a-SiO$_2$ with a surface OH coverage of 4.1 per nm², reaction [C7H17NO2Si]H* + Ru(EtCp)2 → [C7H17NO2Si]Ru(EtCp)* + EtCpH (Ru(EtCp)2 = bis(ethylcyclopentadienyl)ruthenium) at a full inhibitor layer of (3-aminopropyl)triethoxysilane (bound by APTES + H* → SiC7H18NO2* + C2H6O; 1.4 per nm²), 1.45 nm² surface unit cell, gas-phase pressure of 10 Pa / transition-state theory on rev-vdW-DF2//r2SCAN+rVV10 (remark: not checked against measurements; one patch of a glass that a learned potential made; the separated products may be too high; the slab has a lower form; with estimated vibrations) / Arrhenius activation energy of desorption of the gaseous product (250 °C): 0.99 eV / log10 of the rate constant of desorption of the gaseous product in s⁻¹ (250 °C): 11.0
amorphous HfO2 with 6.7 OH per nm², carrying the product of O-H* + WF6 → O-WF5* + HF, reaction WF5* + H2 → WHF4* + HF, 1.19 nm² cell, gas at 10 Pa / transition-state theory on r2SCAN+rVV10 (remark: not checked against measurements; one patch of a glass that a learned potential made; the precursor's own reaction is doubtful) / Arrhenius activation energy of the reaction from the adsorbed state (250 °C): 1.61 eV / log10 of the prefactor of the reaction from the adsorbed state in s⁻¹ (250 °C): 10.6 / log10 of the rate constant of the reaction from the adsorbed state in s⁻¹ (250 °C): -5.0 / log10 of the reverse rate constant in s⁻¹ (250 °C): 1.8 / Arrhenius activation energy of desorption of the gaseous product (250 °C): 0.41 eV / log10 of the prefactor of desorption of the gaseous product in s⁻¹ (250 °C): 15.5
bare (0001) face of ruthenium, reaction [C5H14NSi]* + Hf(MeCp)2Me2 → Me* + [C5H14NSi]Hf(MeCp)2Me* (Hf(MeCp)2Me2 = dimethylbis(methylcyclopentadienyl)hafnium) at a full inhibitor layer of (dimethylamino)trimethylsilane (bound by SiMe3(NMe2) → SiC5H14N* + ½ H2; 1.9 per nm²), 1.57 nm² surface unit cell, gas-phase pressure of 10 Pa / transition-state theory on rev-vdW-DF2//r2SCAN+rVV10 (remark: not checked against measurements; from a constrained structure, not a true saddle; the product can fall back, so it assumes a further step that takes 1 s; the top may be a constrained point on the way into the layer; with estimated vibrations) / log10 of the net rate per site in s⁻¹, ignoring competing reactions (150 °C): -15.4 / log10 of the net rate per site in s⁻¹, ignoring competing reactions (250 °C): -15.3 / log10 of the net rate per site in s⁻¹, ignoring competing reactions (350 °C): -15.2
bare (100) face of TiN, bis(ethylcyclopentadienyl)ruthenium adsorbed on a full inhibitor layer of butanoic acid (bound by nPrCOOH → C4H7O2* + ½ H2; 5.6 per nm²), in-plane cell area 1.78 nm² / r2SCAN+rVV10 (remark: not checked against measurements) / molecular adsorption energy (negative if bound): -0.62 eV
bare (110) face of tungsten, reaction HfCl4 → HfCl3* + Cl* at a full inhibitor layer of 1,2-ethanedithiol (bound by ethanedithiol → C2H5S2* + ½ H2; 3.4 per nm²), less one molecule per cell,, 1.48 nm² surface unit cell, gas-phase pressure of 10 Pa / transition-state theory on rev-vdW-DF2//r2SCAN+rVV10 (remark: not checked against measurements; an unconfirmed saddle; the product can fall back, so it assumes a further step that takes 1 s; with estimated vibrations) / log10 of the net rate per site in s⁻¹, ignoring competing reactions (150 °C): -4.2 / log10 of the net rate per site in s⁻¹, ignoring competing reactions (250 °C): -3.3 / log10 of the net rate per site in s⁻¹, ignoring competing reactions (350 °C): -2.7
bare (111) face of copper, reaction 2 PC6H6O3* → PC6H6O2* + PC6H5O3* + HO* at a full inhibitor layer of phenylphosphonic acid (bound by PhPO3H2 → PC6H6O3* + ½ H2; 4.7 per nm²), in-plane cell area 1.48 nm² / transition-state theory on r2SCAN+rVV10 (remark: this method missed its lab check on layers' densities and losses; other bonds change too; the products may lie far above their lowest places; with estimated vibrations) / log10 of the reverse rate constant in s⁻¹ (250 °C): 9.7